Computed values

Crystal; Space group; Functional; Modulus of rigidity [GPa]; Young's modulus (Y) [GPa]
FeTcTi2; Fm-3m, No. 225; r2SCAN; 79; 206
Ba4PbAcIn2O10; P4/mmm; PBEsol; 44; 114